Calculated properties

compound, case, functional, remark, electronic contribution to the reaction energy [eV], "Gibbs reaction energy at 200 °C, all gases at 1 bar each [eV]", "Gibbs reaction energy at 300 °C, all gases at 1 bar each [eV]", "Gibbs reaction energy at 400 °C, all gases at 1 bar each [eV]"
the reaction Cu(acac)2(g) + SiH4(g) → Cu(s) + SiH3OC(CH3)(CHC(CH3)(O))(g) + CH3CHCH2(g) + 1/2 C2H4(g) + CO2(g), acac: acetylacetonate, r2SCAN+rVV10//rev-vdW-DF2, "this method missed its lab check, putting depositions too far uphill", -0.45, -1.64, -1.89, -2.13
reaction MoCp2Cl2(g) + 5/7 (CH3)3CNH2(g) → Mo(s) + 16/7 CpH(g) + 5/7 CH3CN(g) + 2 HCl(g), -, r2SCAN+rVV10//rev-vdW-DF2, "this method missed its lab check, putting depositions too far uphill", 3.94, 1.02, 0.50, -0.01
the reaction Ni(dmap)2(g) + 4 SiH3Cl(g) → NiSi2(s) + Hdmap(g) + CH3N(CH3)CH2C(CH3)O(g) + 2 SiH2Cl2(g) + 4 H2(g), "Hdmap: 1-dimethylamino-2-propanol, dmap: 1-dimethylamino-2-propoxide", r2SCAN+rVV10//rev-vdW-DF2, "this method missed its lab check, putting depositions too far uphill", -1.23, -3.46, -3.88, -4.30
reaction Co(tmeda)Cl2(g) + CH3CH2OH(g) → Co(s) + tmeda(g) + CH3CHO(g) + 2 HCl(g), tmeda: tetramethylethylenediamine, RPBE//rev-vdW-DF2, "this method missed its lab check, putting depositions too far uphill", 1.27, -0.42, -0.70, -0.98
the reaction Ni(Me-amd)2(g) + 2 Al(CH3)3(g) → NiAl(s) + Al(Me-amd)(CH3)2(g) + CH3NC(CH3)NCH2(g) + 1/2 H2(g) + 4 CH3(g), "Me-amd: N,N'-dimethylacetamidinate", RPBE//rev-vdW-DF2, "this method missed its lab check, putting depositions too far uphill", 4.33, 1.65, 1.19, 0.73
reaction WCl₅(g) + 5/2 CH₃CH₂OH(g) → W(s) + 5/2 CH₃CHO(g) + 5 HCl(g), -, r2SCAN+rVV10//rev-vdW-DF2, "this method missed its lab check, putting depositions too far uphill", 3.33, 0.05, -0.49, -1.04
reaction Ru(C6H6)(chd)(g) + 3 [AlH(CH3)2]2(g) → RuAl6(s) + 2 C6H6(g) + H2(g) + 6 CH3(g) + 6 CH4(g), "chd: 1,3-cyclohexadiene", rev-vdW-DF2, "this method missed its lab check, putting depositions too far uphill", 5.40, -1.50, -2.84, -4.16
reaction Ir(MeCp)(chd)(g) + 41/3 O2(g) → Ir(s) + 12 CO2(g) + 25/6 H2(g) + 10/3 H2O(g), "chd: 1,3-cyclohexadiene", r2SCAN+rVV10//rev-vdW-DF2, "this method missed its lab check, putting depositions too far uphill", -55.20, -58.25, -58.80, -59.38